First-principles data

Formula, Case, Theory, Remark, Result
gaseous TaCl3(OH), name: trichloro(hydroxo)tantalum, binary-encounter-Bethe (BEB) theory on G0W0 levels//ωB97X-D3(BJ), not checked against measurements, total EI cross section (50 eV) 16.2 Å²; total EI cross section (70 eV) 17.0 Å²; total EI cross section (100 eV) 16.4 Å²; total EI cross section (200 eV) 12.9 Å²; total EI cross section (500 eV) 7.48 Å²; total EI cross section (1000 eV) 4.52 Å²
α-alumina, "Hg atom occupying an Al lattice site (Hg_Al), charge +2, spin 1/2, about C1 symmetry, nucleus: O with 3 Al at 1.92 to 2.10 Å and 1 Hg at 2.05 Å, 2.69 Å from the atom with the most spin", HSE06, -, atomic p spin population ρ_p (PAW sphere) 0.041 electrons
second transition state in the aqueous cleavage of the Ge-O bond of GeF3-OSi(OH)3 (a cluster model of a silicate of Ge) by H2O2 (keeping its O-O bond), "3 further explicit waters, etchant at 1 mol/L, associative path; at this point: Ge-O forms", ωB97M-V/SMD//B3LYP-D4, -, bond order (Wiberg) of the Ge–O linkage to the departing fragment 0.71; IAO charge on the central Ge atom 1.89 e; IAO partial charge of the leaving oxygen atom -0.98 e; Wiberg bond order of the Ge–O bond being formed 0.05
atomic oxygen adsorbed on the Al-terminated (100) surface of RuAl with 11.2 preadsorbed CO per nm², 1.07 nm² cell, rev-vdW-DF2, "this method missed its lab check on clean surfaces; the layer rearranges into a higher form than its reference, and a lower one may exist", formation energy relative to H2O(g) and H2(g) 0.03 eV; coverage-induced change in adsorption energy from the clean surface (positive if weaker) 1.14 eV